DFT results

Formula & Space group & Case & Theory & Mean outward shift of the defect site's first shell of neighbours [Å] & Largest shift of a host atom [Å] \\
\hline
WMoS3Te & P3m1 & neutral Mo-on-Te antisite, 24-atom cell & rev-vdW-DF2 & -0.083 & 0.100 \\